| formula | symmetry | case | method | remark | result |
|---|---|---|---|---|---|
| amorphous SiO2 slab bearing 1.4 free OH groups per square nanometer | - | one impact of a neutral 5 eV F atom, incidence along the surface normal, lateral distance 0.34 Å to the O atom 0.6 Å below the top and 1.46 Å to the Si atom 1.2 Å below the top, slab temperature 0 K, at peak projectile force | DFT (r2SCAN) | not checked against measurements; one trajectory, not a mean; a learned potential made the glass | relative potential energy (reference: substrate at rest, projectile far from the surface) 2.11 eV |
| amorphous In-Zn mixed oxide with a molar In-to-Zn ratio of 1:2 | - | O atom (bonded to 1 In and 3 Zn; 3.32 Å from the defect) at an O vacancy holding one H (charge -1; as H on metal; the missing O was bonded to 2 In and 2 Zn; nearest metals Zn at 1.9 Å, In at 1.9 Å, Zn at 2.4 Å, In at 2.6 Å and Zn at 3.0 Å) | DFT (r2SCAN) | not checked against measurements; a learned potential made the glass; it may ionize in a larger cell; metals trap two of the electrons, and in HSE06 such forms are almost never as stable as charge +1; without the cell's charged background, about 0.2 eV higher per unit of positive charge; with the core hole its sign may differ | O 1s binding energy shift in the initial-state approximation, relative to the O mean in the pristine film 0.10 eV; initial-state O 1s core-level shift (CLS) from the same atom's binding energy in the pristine structure 0.05 eV |
| Ti cluster of 3 atoms on the hydroxylated α-Al2O3(0001) surface, with 15.3 bridging OH per nm² | - | most stable structure found, including reactions with the surface | DFT-PBEsol | the same calculation in r2SCAN+rVV10 missed its lab check; it reacts with the surface, and a lower structure may well be missing | energy per atom relative to the bulk metal 0.06 eV |
| bare Cu(111) surface | - | C atom (bonded to 2 H, O and C; one of 3 alike) of intact adsorbed (3-aminopropyl)triethoxysilane, at a coverage of 0.67/nm² | r2SCAN ΔSCF on r2SCAN+rVV10 geometries | not checked against measurements | core-level C 1s binding-energy shift (relative to C bonded to 2 H, O and C in gaseous APTES, after adding the adsorbate-free surface's work function) -0.81 eV; initial-state part of the C 1s shift (relative to C bonded to 2 H, O and C in gaseous APTES, after adding the adsorbate-free surface's work function) 1.16 eV; final-state (screening) part of the C 1s shift (relative to C bonded to 2 H, O and C in gaseous APTES, after adding the adsorbate-free surface's work function) -1.97 eV |
| cubic ordered Mg0.125Zn0.875Se | F-43m, #216 | Zn-site Pd (Pd_Zn), ordered-alloy cell, site 4b, Se coordination number 4, mean interatomic distance to these Se atoms 2.47 Å | hybrid DFT (HSE06) | - | emission bandwidth at 300 K for hole capture by a center of charge -1 0.26 eV |
| one Al atom on a free-standing octahedral (1T) SnS2 monolayer missing one S atom from the upper face and a nearest S atom from the lower face | - | - | RPBE on r2SCAN+rVV10 geometries | the same calculation in r2SCAN+rVV10 missed its lab check; a lower state that displaces an atom of the sheet isn't counted | E_ads at the most favorable site, referenced to the isolated atom, positive for binding 2.84 eV |
| MoO2F2 + TiCl4 → MoO2ClF + TiCl3F (gas-phase ligand exchange) | - | - | ωB97X-D3(BJ) | - | relative entropy ΔS of the singlet TS in step 2 of 2 at 298 K and 1 bar (separated reactants as zero) -171.8 J/(mol K); ΔE_ZPE (separated reactants → transition state of singlet step 2 of 2) 3.0 kJ/mol |
| the reaction Ti(CH3CH(CH3)O)* + H* → Ti* + CH3CH(CH3)OH* on Si/Ti-terminated C54-TiSi2(131) (axes a < b < c) | - | - | RPBE//rev-vdW-DF2 | the saddle is only one stage's, and another may be higher; DFT didn't follow the whole path | activation barrier with respect to the separately adsorbed reactants 1.93 eV |
| amorphous Ga-Zn mixed oxide with a molar Ga-to-Zn ratio of 1:5 | - | O atom (bonded to 1 Ga and 2 Zn; 2.98 Å from the defect) at an O vacancy (charge 0; the missing O was bonded to 1 Ga and 2 Zn; nearest metals Zn at 1.6 Å, Zn at 1.6 Å, Ga at 1.6 Å, Zn at 3.2 Å and Zn at 3.4 Å) | LAK on r2SCAN geometries | such values missed their lab check; a learned potential made the glass | nuclear quadrupole coupling constant C_Q of ¹⁷O 4.53 MHz |
| substitutional defect (NH3)_S in an unsupported 2H-WS2 monolayer | - | - | hybrid DFT (HSE06) | the same atoms are lower as another defect; not checked against measurements | formation energy when neutral (from N2 gas, H2 gas and α-S) 2.25 eV |
| the aqueous oxidation of the Si-Si bond of SiF3-SiH2PH2 (a cluster model of phosphorus-doped silicon) by HO2⁻ | - | 3 further explicit waters, etchant at 1 mol/L, multistep oxidation | ωB97M-V/SMD//B3LYP-D4 | this method missed its lab check | effective activation Gibbs energy at 25 °C (maximum rise above the lowest preceding minimum, reactants included) 36.7 kJ/mol; log10(k_Eyring/s⁻¹) per bond at 25 °C with 1 mol/L etchant 6.4 |
| GaMe3 adsorbed on bare diamond(100), with symmetric dimers (2×1) | - | molecular adsorption, coverage 0.99 nm⁻² | ωB97M-V//r2SCAN+rVV10 | the same calculation in r2SCAN+rVV10 missed its lab check; partly dissociated, with a bond stretched by over 18%; at best metastable, as a reacted form is lower in r2SCAN+rVV10 | Ead (negative values indicate attraction to the surface) -3.28 eV |